Q: What does revTPSS give for a neutral Fr interstitial in Fr2WF6 (space group Fm-3m) (36-atom cell) (remark: doubtful: the average over energy may be far from the value at the Fermi level itself, and can even change the other way)?
A: The average DOS within approximately ±0.4 eV of the Fermi level is 0.907 states/eV per atom.

Task: estimate the r²SCAN-L result for BaPdGeSi2 (space group I4mm, No. 107).
Answer: average DOS within approximately ±0.4 eV of the Fermi level 0.351 states/eV per atom

Task: estimate the r2SCAN result for a neutral oxygen vacancy defect in infinite-layer BaCuO2 (simulation box of 32 atoms).
Answer: average DOS within approximately ±0.4 eV of the Fermi level 0.196 states/eV per atom

Task: estimate the HSE06 result for As substituting for Si in Fe6CSi2 (space group P-62m) (1 in 6) (remark: doubtful: the cells may be in different spin or electronic states, so their differences needn't come from the stated change).
Answer: average DOS within approximately ±0.4 eV of the Fermi level 0.303 states/eV per atom, near-EF spin polarization 3.35 %, cell spin magnetic moment 47.03 μ_B and largest local spin magnetic moment μ_spin 2.902 μ_B